Calculated properties

[PBE0-D3(BJ)//ωB97X-D3(BJ)] reaction IrH(PF₃)₂(g) + e⁻ → IrH(PF₃)⁺(g) + PF₃⁻(g) + e⁻ (remark: not checked against measurements): thermochemical threshold energy at 0 K = 10.21 eV
[r2SCAN+rVV10] GeH4 adsorbed on dried amorphous SiO2, with strained, exposed Si and 1.4 free OH per nm², coverage 0.69 per nm², intact (remark: one small patch, and a learned potential made the glass; the surface is metastable, as it has a lower form): deformation energy of the surface = 0.00 eV, deformation energy of the adsorbate = 0.01 eV, interaction energy of the deformed adsorbate and surface = -0.32 eV, nonlocal dispersion term of the adsorption energy = -0.20 eV, zero-point energy change on adsorption = 0.03 eV, highest harmonic wavenumber of the adsorbate = 2207 cm-1